Compound & Space group & Case & Theory & Result \\
\hline
D022 TaAl3 & - & (100) face, t_film = 11.5 Å & DFT (PBEsol) & D(E) averaged from about 0.2 eV below to about 0.2 eV above E_F 0.398 states/eV per atom \\
orthorhombic Ni2InSb & Pmn21, No. 31 & - & DFT (PBE) & D(E) averaged from about 0.2 eV below to about 0.2 eV above E_F 0.365 states/eV per atom \\
MoRuSi & F-43m & (110) surface, 4.1 Å film & DFT (PBEsol) & D(E) averaged from about 0.2 eV below to about 0.2 eV above E_F 0.913 states/eV per atom \\
orthorhombic TiGeSi & F222, No. 22 & (110) face, t_film = 8.5 Å & DFT (PBE) & D(E) averaged from about 0.2 eV below to about 0.2 eV above E_F 0.548 states/eV per atom \\
orthorhombic CoCuAl2 & Pmn21, No. 31 & (100) face, t_film = 6.2 Å & DFT (PBE) & D(E) averaged from about 0.2 eV below to about 0.2 eV above E_F 0.688 states/eV per atom \\
rhombohedral PtCuAl4 & R-3m, No. 166 & (11-20) face, t_film = 8.2 Å & r2SCAN meta-GGA & D(E) averaged from about 0.2 eV below to about 0.2 eV above E_F 0.387 states/eV per atom \\
tetragonal RbMnTe2 & I-4m2, No. 119 & (100) face, t_film = 6.5 Å & DFT (PBEsol) & D(E) averaged from about 0.2 eV below to about 0.2 eV above E_F 0.351 states/eV per atom; near-E_F spin polarization 95.98 %; maximum spin magnetic moment on a single atom 3.970 Bohr magnetons \\
tetragonal Co2ZnSn & P4/mmm, No. 123 & (110) face, t_film = 6.4 Å & DFT (PBEsol) & D(E) averaged from about 0.2 eV below to about 0.2 eV above E_F 1.065 states/eV per atom \\